Calculated properties

Ba2MnCo3Sb4 (C222); DFT-HSE06; density of states within about 0.4 eV of the Fermi level 0.343 states/eV per atom; spin polarisation near the Fermi level -10.37 %; largest spin moment on one atom 4.101 μB
Ca2Rh3Ni2B4 (Fmmm); DFT-r2SCAN; density 6.486 g/cm³; mean distance to the nearest neighbour 2.195 Å; lattice constant a 5.387 Å; lattice constant b 9.787 Å; lattice constant c 10.67 Å; mean distance from the Ni site to its 4 nearest neighbours 2.011 Å